## CsRbCu2Hf2N4 in I-42m
PBE+U results
average electron effective mass: 0.33 mₑ

## ZrSn$_{2}$GeO$_{8}$ in I$\bar{4}$
PBEsol results
average electron effective mass: 0.28 mₑ